First-principles data

clean tungsten (110) surface, reaction [C4H3N]H* + Hf(NMe2)4 → [C4H3N]Hf(NMe2)3* + HNMe2 (Hf(NMe2)4 = tetrakis(dimethylamido)hafnium) at a full inhibitor layer of pyrrole (bound by pyrrole → C4H4N* + ½ H2; 4.7 per nm²), 1.48 nm² supercell, gas pressure 10 Pa by transition-state theory on rev-vdW-DF2//r²SCAN+rVV10 (remark: not checked against measurements; an unconfirmed saddle; with estimated vibrations) -> Arrhenius activation energy of the reaction from the adsorbed state (250 °C) 1.09 eV, log10 of the rate constant of the reaction from the adsorbed state in s⁻¹ (250 °C) -2.0, log10 of the reverse rate constant in s⁻¹ (250 °C) 7.5, log10 of the reaction probability per collision (250 °C) -13.4
interstitial C segregated to the RuAl(110)/TiN(111) interface with Ti termination of the TiN, one solute atom per 1.64 nm², with TiN strained 1.7% and -1.2% to fit a 13:21 surface-cell match at 11.3° rotation by GGA-PBEsol (remark: not checked against measurements; an idealized interface, with no sites tried inside the TiN) -> segregation energy from an interstitial site in bulk RuAl (negative if bound) (most stable site) -1.72 eV
substitutional Sn at a top-layer Si site of the Si-terminated Mo3Si(110) surface by RPBE on rescaled rev-vdW-DF2 geometries (remark: the same calculation in rev-vdW-DF2 missed its lab check on pure metals) -> substitution energy (Sn taken from solid α-Sn, Si returned to solid Si) 0.25 eV, segregation energy (from the like site 3.2 Å deep, negative if this site is favored) -1.58 eV
an isolated pair of neutral O and Rh atoms, lowest electronic state found, relative to the separate atoms by scalar-relativistic Hartree-Fock (remark: not checked against measurements) -> interaction energy (1 Å apart) 40.24 eV, interaction energy (1.1 Å apart) 23.38 eV, interaction energy (1.2 Å apart) 12.97 eV, interaction energy (1.3 Å apart) 6.718 eV, interaction energy (1.4 Å apart) 3.211 eV, interaction energy (1.5 Å apart) 1.469 eV
bare NiSi(010), in the setting Pnma, whose b is the shortest axis, Si atom (bonded to 3 C and N) of intact adsorbed SiMe3(NMe2), coverage 0.89 per nm² by PBEsol ΔSCF on r²SCAN+rVV10 geometries (remark: not checked against measurements; the thin slab distorts; the surface is metastable, as it has a lower form; the hole is probably overscreened in this small cell) -> core-level Si 2p3/2 binding-energy shift (relative to Si bonded to N and 3 C in gaseous SiMe3(NMe2), after adding the adsorbate-free surface's work function) 0.53 eV
reaction SiH2Cl2* → SiHCl2* + H* on Si-terminated ZrSi2(021) (axes c < a < b) by RPBE//rev-vdW-DF2 -> energy of the transition state relative to the gas-phase reactant 0.36 eV
wurtzite GaN:Zn (18.8% of cation sites) with compensating N vacancies (6.25% of N sites), zero external stress, random alloy modelled by one Ga39Zn9N45 SQS, no domain walls by HSE (remark: not checked against measurements) -> piezoelectric constant e33 0.82 C/m², piezoelectric constant e31 -0.42 C/m², piezoelectric constant e15 -0.27 C/m², piezoelectric constant e31,f of a clamped film -0.66 C/m²
(101)-oriented α-cristobalite SiO2 with a single-silanol surface concentration of 4.9 × 10¹⁴ cm⁻², Al atom (in CH4AlO; bonded to O and C, and to 2 O of the surface) of the adsorbed product of the step O-AlMe2* + H2O → O-AlMe(OH)* + CH4 (earlier: AlMe3 monomer binds at O-H and loses Me as CH4), adsorption density 0.61 nm⁻² by HSE06 ΔSCF on r²SCAN+rVV10 geometries (remark: its lab check passed, but had no case like this; its calibration, in a metal, may not carry over; the product may have lower forms) -> core-level Al 2p3/2 binding energy (from the vacuum level of the adsorbate-free surface, calibrated to one measured line) 79.63 eV
reaction Ru(C2H5)Cp(CO)2* → Ru(cyclo[CCHCHCHCH])(C2H5)(CO)2* + H* on Ru(0001) by RPBE//rev-vdW-DF2 -> activation barrier from the adsorbed reactant 0.49 eV, energy of the transition state relative to the gas-phase reactant 0.15 eV
gas-phase ligand exchange Mo(CH2CHCH2)Cp(CO)2 + BH3 → MoHCp(CO)2 + BH2CH2CHCH2 by transition-state theory with Eckart tunneling on r²SCAN-D4//ωB97X-D3(BJ) (remark: not checked against measurements) -> log10 of the rate constant in cm³ molecule⁻¹ s⁻¹ (100 °C, high-pressure limit) -24.3, log10 of the rate constant in cm³ molecule⁻¹ s⁻¹ (200 °C, high-pressure limit) -20.5, log10 of the rate constant in cm³ molecule⁻¹ s⁻¹ (300 °C, high-pressure limit) -18.1, log10 of the rate constant in cm³ molecule⁻¹ s⁻¹ (400 °C, high-pressure limit) -16.9
suspended 4-cation-layer-thick TiO2 membrane cut parallel to the (112) plane of anatase (I41/amd), before adsorption by one-shot HSE06 on r²SCAN+rVV10 orbitals and geometries (remark: not checked against measurements; the k-mesh can miss a band edge) -> ionisation energy (mean of both faces) 8.92 eV
vapor-phase ligand metathesis of SiH(CH3)3 with AlH3 giving SiH2(CH3)2 and AlH2(CH3) by PBE0-D3(BJ)//ωB97X-D3(BJ) (remark: not checked against measurements) -> reaction enthalpy at 298 K 0.3 kJ/mol
InGaZnO4 in the amorphous phase, Zn atom (bonded to 4 O; 3.35 Å from the defect) at an O vacancy holding one H (charge +1; as H on metal; the missing O was bonded to 1 In and 2 Ga; nearest metals Ga at 1.9 Å, Ga at 2.1 Å, In at 2.3 Å, Zn at 2.8 Å and Zn at 3.1 Å) by HSE06 on r²SCAN geometries (remark: such values missed their lab check; a learned potential made the glass; includes a lasting rearrangement of the glass) -> quadrupole coupling C_Q of ⁶⁷Zn 21.6 MHz
Si–O bond cleavage in Si(OSiH3)F2-OSiH3 (SiO2 cluster model) by HF with H3PO4 in aqueous solution, reactants plus 3 explicit H2O, preformed etchant complex conc. 1 M, associative mechanism by r²SCAN-D4/SMD//B3LYP-D4 (remark: this method missed its lab check; the change with temperature is unreliable) -> log10 of the Eyring rate per bond in s⁻¹ (80 °C, 1 mol/L of preassociated etchant) 4.1, log10 of the Eyring rate per bond in s⁻¹ (160 °C, 1 mol/L of preassociated etchant) 3.7
F at an interstitial site in amorphous In-Ga-Zn oxide (In:Ga:Zn = 4:2:3 at. ratio), site where it relaxes to a fluoride ion in charge state -1, d(F–Zn) = 2.01, 2.46 Å, d(F–In) = 2.35 Å, EF = E_CBM, μ_F = ½E(F2) by HSE06 (relaxed in HSE06) (remark: a learned potential made the glass; not checked against measurements; one site in one model) -> formation energy (charge -1) -2.54 eV
amorphous mixed oxide of indium, gallium and zinc in the atomic proportions 5:1:3, In atom (bonded to 6 O at 2.05 to 2.56 Å), quenched structure 2, no defects by LAK on r²SCAN geometries (remark: such values missed their lab check, which had only other elements; a learned potential made the glass) -> quadrupole coupling C_Q of ¹¹⁵In -193 MHz